Simulation summary

We ran DFT (r2SCAN) on VMn3Co4 (I4/mmm) (remark: metallic, and in good metals electrons carry most of the heat) and found that its bulk over shear modulus is 1.54, its longitudinal sound speed is 6.48 km/s, its transverse sound speed is 3.82 km/s, its mean sound speed is 4.24 km/s, its Debye temperature is 553 K and its minimum lattice thermal conductivity is 1.5 W/(m K).
When Ba3Pd2Sb4 (C2/m) is calculated with r²SCAN+rVV10 (remark: metallic, and in good metals electrons carry most of the heat), the bulk over shear modulus is 2.13, the longitudinal sound speed is 3.54 km/s, the transverse sound speed is 1.90 km/s, the mean sound speed is 2.13 km/s, the Debye temperature is 201 K and the minimum lattice thermal conductivity is 0.41 W/(m K).
When Pd₅Si (Cm, monoclinic) is calculated with DFT (r2SCAN) (remark: metallic, and in good metals electrons carry most of the heat), the bulk over shear modulus is 3.85, the longitudinal sound speed is 4.51 km/s, the transverse sound speed is 1.98 km/s, the mean sound speed is 2.23 km/s, the Debye temperature is 272 K and the minimum lattice thermal conductivity is 0.79 W/(m K).
When MnRh₄Al₃ (I4/mmm, tetragonal) is calculated with DFT (r2SCAN) (remark: metallic, and in good metals electrons carry most of the heat), the bulk over shear modulus is 1.80, the longitudinal sound speed is 6.50 km/s, the transverse sound speed is 3.67 km/s, the mean sound speed is 4.08 km/s, the Debye temperature is 512 K and the minimum lattice thermal conductivity is 1.4 W/(m K).
We ran DFT (r2SCAN) on SrPt₄Ga₂Al (R3̄m, rhombohedral) (remark: metallic, and in good metals electrons carry most of the heat) and found that its bulk over shear modulus is 2.65, its longitudinal sound speed is 3.73 km/s, its transverse sound speed is 1.87 km/s, its mean sound speed is 2.10 km/s, its Debye temperature is 237 K and its minimum lattice thermal conductivity is 0.60 W/(m K).
We ran DFT (r2SCAN) on La₄Pd₁₂Sn (Im3̄m, cubic) (remark: metallic, and in good metals electrons carry most of the heat) and found that its bulk over shear modulus is 6.25, its longitudinal sound speed is 3.83 km/s, its transverse sound speed is 1.39 km/s, its mean sound speed is 1.58 km/s, its Debye temperature is 175 K and its minimum lattice thermal conductivity is 0.51 W/(m K).
When Ti₃Ni₄Zn₂ (P3̄m1, trigonal) is calculated with DFT (r2SCAN) (remark: metallic, and in good metals electrons carry most of the heat), the bulk over shear modulus is 3.29, the longitudinal sound speed is 5.59 km/s, the transverse sound speed is 2.60 km/s, the mean sound speed is 2.93 km/s, the Debye temperature is 373 K and the minimum lattice thermal conductivity is 1.1 W/(m K).
We ran DFT (r2SCAN) on BaSi4O9 (P-6c2) and found that its bulk over shear modulus is 1.80, its longitudinal sound speed is 8.21 km/s, its transverse sound speed is 4.64 km/s, its mean sound speed is 5.16 km/s, its Debye temperature is 665 K and its minimum lattice thermal conductivity is 1.8 W/(m K).
We ran DFT (r2SCAN) on SrAgZn2 (R3m) (remark: metallic, and in good metals electrons carry most of the heat) and found that its bulk over shear modulus is 2.37, its longitudinal sound speed is 3.52 km/s, its transverse sound speed is 1.83 km/s, its mean sound speed is 2.04 km/s, its Debye temperature is 212 K and its minimum lattice thermal conductivity is 0.49 W/(m K).
We ran DFT (r2SCAN) on Mg₂Pd₉Zn (P4/mmm, tetragonal) (remark: metallic, and in good metals electrons carry most of the heat) and found that its bulk over shear modulus is 3.79, its longitudinal sound speed is 4.54 km/s, its transverse sound speed is 2.01 km/s, its mean sound speed is 2.26 km/s, its Debye temperature is 274 K and its minimum lattice thermal conductivity is 0.78 W/(m K).
We ran DFT (r2SCAN) on CeNi₂Al₃ (P6/mmm, hexagonal) (remark: metallic, and in good metals electrons carry most of the heat) and found that its bulk over shear modulus is 1.48, its longitudinal sound speed is 6.13 km/s, its transverse sound speed is 3.65 km/s, its mean sound speed is 4.04 km/s, its Debye temperature is 476 K and its minimum lattice thermal conductivity is 1.2 W/(m K).
We ran r²SCAN+rVV10 on Ti₂SbSe₂ (R3̄m, rhombohedral) (remark: metallic, and in good metals electrons carry most of the heat) and found that its bulk over shear modulus is 1.96, its longitudinal sound speed is 3.55 km/s, its transverse sound speed is 1.95 km/s, its mean sound speed is 2.18 km/s, its Debye temperature is 230 K and its minimum lattice thermal conductivity is 0.52 W/(m K).